When polar orthorhombic Hf0.5Zr0.5O2 (space group 29) with a cation-site Ge fraction of 6.25% ((001) film, ε_xx = ε_yy = +2%, single SQS cell (Hf15Zr15Ge2O64)) is calculated with r²SCAN+rVV10, the mean Born effective charge of Ge is 4.42 e, the mean Born effective charge of Hf is 5.25 e, the mean Born effective charge of Zr is 5.31 e and the mean Born effective charge of O is -2.61 e.